MS2 gives SnAsGe2 (Pmm2) (under 2 GPa) an average Fermi velocity of 9.724 10⁵ m/s.
PET-OMAD-S (machine-learned potential) predicts that Ge11C3 (Cm) has an incompressibility of 95 GPa.